DFT results

1. cubic diamond (carbon), Cr on a lattice site, charge -1, spin 1/2, about D2d symmetry, nucleus: C with 4 C at 1.54 to 1.56 Å, 2.96 Å from the atom with the most spin, mean of 4 alike: DD-PBE0 on HSE06 geometries isotropic ¹³C hyperfine coupling a 0.22 MHz, axial ¹³C hyperfine coupling b (A∥ = a + 2b) 0.86 MHz, net spin on the atom (in its Voronoi cell) 0.001 electrons